Simulation summary

Crystal; System; Functional; Remark; ΔE_B(O 1s, initial state) with respect to the pristine-film O average [eV]; Initial-state oxygen 1s core-electron binding energy minus that of the same atom without the defect [eV]
InGaZnO4 with an amorphous structure; "O atom (bonded to 2 In and 1 Ga; 3.03 Å from the defect) at an O vacancy (charge +2; the missing O was bonded to 2 In and 2 Ga; nearest metals Ga at 2.2 Å, In at 2.3 Å, Ga at 2.3 Å, In at 2.7 Å and Zn at 3.0 Å)"; r²SCAN; "not checked against measurements; a learned potential made the glass; includes a lasting rearrangement of the glass; without the cell's charged background, about 0.2 eV higher per unit of positive charge; with the core hole its sign may differ"; 0.48; 0.61